First-principles data

HSE06 run on GeTa2Te4 in Pnnm finished: calculated E_gap = 0.51 eV
r2SCAN+rVV10 run on MgCs2Te2 in P-4m2 finished: bulk elastic modulus = 21 GPa
r2SCAN run on Pd2MgLi2 in R-3m finished: bulk elastic modulus = 68 GPa
r2SCAN run on GeSi64 in P-43m finished: net spin moment = 0.00 Bohr magnetons per atom
r2SCAN run on Ti2La2Si2O11 in C2/m finished: calculated E_gap = 2.04 eV
r2SCANh run on Zn10CuTlS12 in P3 finished: calculated E_gap = 1.74 eV
r2SCAN run on Y4LaRaO8 in Pmn21 finished: bulk elastic modulus = 126 GPa
r2SCAN run on Ba2Nb2O5N in Cmcm finished: crystal density = 6.40 g cm⁻³, energy above the lowest-energy combination of other phases = 30 meV/atom, crystal binding energy relative to isolated atoms = 6.41 eV/atom, total DOS at the Fermi energy = 0.19 per eV per atom